{"compound": "tetragonal ScMg2CBi", "space_group": "P4/mmm", "method": "DFT (r2SCAN)", "ΔH_f [eV/atom]": -0.41}
{"compound": "monoclinic Sr6Bi3P", "space_group": "P2_1/c", "method": "r2SCAN+rVV10", "C11 [GPa]": 44.1, "C12 [GPa]": 25.6, "C13 [GPa]": 18.4, "C22 [GPa]": 61.1, "C23 [GPa]": 19.8, "C33 [GPa]": 41.9}
{"compound": "Ga2Te3", "space_group": "Imm2", "method": "r2SCAN+rVV10 shifted to the HSE06 gap", "computed absorption threshold measured from the band-gap energy [eV]": 0.34, "lowest photon energy with direct absorption coefficient α_dir ≥ 10 μm⁻¹ [eV]": 2.44, "direct optical absorption coefficient α at λ = 589 nm [per μm]": 3.3, "photovoltaic efficiency limit of a 0.5 μm film from direct optical transitions [%]": 21.1}
{"compound": "monoclinic ScMo2O7F", "space_group": "P2/c", "method": "DFT (r2SCAN)", "V/N [Å³/atom]": 13.1}